r2SCAN predicts that PaOsSn (P-62m) has an average volume per atom of 21.1 Å3/atom. r2SCAN predicts that orthorhombic TiPd3Al (No. 63) has an elastic constant C11 of 285 GPa, an elastic constant C12 of 147 GPa, an elastic constant C13 of 87.4 GPa, an elastic constant C22 of 226 GPa, an elastic constant C23 of 154 GPa and an elastic constant C33 of 282 GPa. r²SCAN+U gives Ba2SrCr2O6 (I4/mmm) a distance to the convex hull of 18 meV atom⁻¹ and a ρ of 5.76 g/cm3. r2SCAN gives cubic Cr3Ga (No. 225) a site-projected magnetic moment of Ga of -0.04 μ_B. r2SCAN predicts that trigonal Ti2C (dititanium carbide) (No. 164) has a bare plasma frequency ω_pl of 3.45 eV, a root-mean-square Fermi velocity of 3.32 ×10⁵ m/s, a ρλ of 14.3 ×10⁻¹⁶ Ω m², a lowest plasma frequency ω_p of 2.59 eV, a largest principal value of ω_p of 3.81 eV and a ρ_0λ along the best axis of 11.8 ×10⁻¹⁶ Ω m². r²SCAN+rVV10 predicts that hexagonal FrAs4O6Br (No. 191) has an average volume per atom of 19.4 Å3/atom. r2SCAN gives trigonal Ti3NbGe2C2 (No. 156) a lightness (L*) of 73, a redness (a*) of 3, a b* of -2 and a CIELAB chroma C* of 3. r2SCAN predicts that Li2DyYS4 (P2/m) has a splitting of the top two valence bands of 0.07 eV. r²SCAN+rVV10 gives YMgBi2 (P4/nmm) a nearest-neighbour bond length d(Mg–Bi) of 3.02 angstrom, a shortest Bi–Bi distance of 3.18 angstrom and a nearest-neighbour bond length d(Y–Bi) of 3.28 angstrom. r2SCAN predicts that cubic Rh3Bi (No. 221) has a bare plasma frequency ω_pl of 3.34 eV, a root-mean-square Fermi velocity of 4.14 ×10⁵ m/s and a ρλ of 18.6 ×10⁻¹⁶ Ω m². r²SCAN+rVV10 predicts that orthorhombic Rb2SnSb (No. 57) has a bare plasma frequency ω_pl of 2.04 eV, a root-mean-square Fermi velocity of 6.21 ×10⁵ m/s, a ρλ of 94.2 ×10⁻¹⁶ Ω m², a lowest plasma frequency ω_p of 0.48 eV, a largest principal value of ω_p of 3.46 eV and a ρ_0λ along the best axis of 36.7 ×10⁻¹⁶ Ω m². r2SCAN gives CaBiO2Cl (P21/m) a Cl 3p PDOS per atom integrated over occupied states of 5.7 and an occupied Cl 3p band center relative to the valence band maximum of -2.00 eV. r2SCAN predicts that monoclinic Ba2Ag2Ga (No. 12) has an elastic constant C46 of 0.0 GPa. r2SCAN gives trigonal Ba3Sc2TaO9 (No. 164) an incompressibility of 148 GPa. r²SCAN shifted to the HSE06 gap gives orthorhombic CsNaMoO4·2H2O (No. 19) a direct-transition absorption onset at α = 1 × 10⁴ cm⁻¹ of 6.25 eV, a calculated offset of the absorption onset above the band gap of 0.04 eV, a direct-transition absorption onset at α = 10 × 10⁴ cm⁻¹ of 6.29 eV, a 589 nm absorption coefficient due to k-conserving transitions of 0.00 per μm and a theoretical maximum power conversion efficiency of a 0.5 μm thick solar cell from direct absorption of 0.0 %. r2SCAN predicts that trigonal PbPtNpO6 (No. 163) has a ΔE_f of -1.83 eV per atom. r²SCAN+rVV10 predicts that Sb3As (R-3m) has an Im ε_inter at ħω = 3 eV of 2.2 and an Im ε_inter at ħω = 5 eV of 0.86. r²SCAN+rVV10 shifted to the HSE06 gap predicts that monoclinic K2Sr3I8 (No. 12) has a direct-transition absorption onset at α = 1 × 10⁴ cm⁻¹ of 5.21 eV, a calculated offset of the absorption onset above the band gap of 0.14 eV, a direct-transition absorption onset at α = 10 × 10⁴ cm⁻¹ of 5.45 eV, a 589 nm absorption coefficient due to k-conserving transitions of 0.00 per μm and a theoretical maximum power conversion efficiency of a 0.5 μm thick solar cell from direct absorption of 0.0 %. r2SCAN predicts that URhSi (Pnma) has an EFG tensor eigenvalue V_zz for Rh of -3.26 ×10²¹ V/m², a rhodium electric field gradient (EFG) asymmetry parameter of 0.30, an EFG tensor eigenvalue V_zz for Si of 1.59 ×10²¹ V/m² and a silicon electric field gradient (EFG) asymmetry parameter of 0.80. r²SCAN+U predicts that monoclinic Fr2CrCl5·4H2O (No. 15) has a distance to the convex hull of 0.0 meV atom⁻¹, a ρ of 3.30 g/cm3 and a formation energy E_f calculated with spin–orbit coupling (SOC) of -1.426 eV per atom. r2SCAN gives orthorhombic CaMgCu (No. 63) a bare plasma frequency ω_pl of 5.44 eV, a root-mean-square Fermi velocity of 7.20 ×10⁵ m/s, a ρλ of 12.7 ×10⁻¹⁶ Ω m², a lowest plasma frequency ω_p of 4.58 eV, a largest principal value of ω_p of 6.53 eV and a ρ_0λ along the best axis of 9.76 ×10⁻¹⁶ Ω m². r2SCAN predicts that the 193Ir Mössbauer resonance in monoclinic LiCm2IrO6 (No. 14) has an Ir isomer shift δ (vs. Ir metal) of -0.13 mm/s. r2SCAN gives trigonal Sc3NbSn2C2 (No. 156) an unscreened intraband plasma energy of 3.65 eV, a lowest principal unscreened plasma frequency of 1.66 eV, a position of the lowest plasmon resonance of 14.81 eV, an opaque-surface solar absorptance α_sol of 47 %, a daylight transmittance of a 10 nm film of 27 % and an energy width ΔE of the hyperbolic window of 0.00 eV. r2SCAN predicts that monoclinic NaSeO2Cl (No. 11) has a splitting of the top two valence bands of 0.02 eV. r2SCAN predicts that Hf6Si2B (P-62m) has a mean Bader effective charge Q_B of Hf of 1.00 e, a mean Bader effective charge Q_B of Si of -1.96 e and a mean Bader effective charge Q_B of B of -2.07 e. r²SCAN+rVV10 gives triclinic ZnInGaTe2S2 (No. 1) a mean Bader effective charge Q_B of Zn of 0.77 e, a mean Bader effective charge Q_B of In of 1.07 e, a mean Bader effective charge Q_B of Ga of 1.01 e, a mean Bader effective charge Q_B of Te of -0.51 e and a mean Bader effective charge Q_B of S of -0.92 e. r2SCAN predicts that orthorhombic CaPdAs2 (No. 63) has an average Bader volume per Ca atom of 14.5 Å^3, an average Bader volume per Pd atom of 20.3 Å^3 and an average Bader volume per As atom of 24.3 Å^3. r2SCAN gives orthorhombic Cr3CoN (No. 63) an incompressibility of 122 GPa. HSE06 gives cubic Tl4AgZn3F12 (No. 229) a calculated E_gap of 1.44 eV. HSE06 predicts that triclinic C18H15ClN2O2 (No. 2) has a calculated E_g^dir of 4.08 eV and a calculated E_g (with SOC) of 4.06 eV. r2SCAN predicts that cubic MnNiRuSn (No. 216) has an electronic DOS at the Fermi energy of 0.27 per eV per atom. r2SCAN gives cubic MgNbNi4 (No. 216) a logarithmic derivative of the magnetic moment with respect to volume of 2.43 and a bulk modulus of 187 GPa.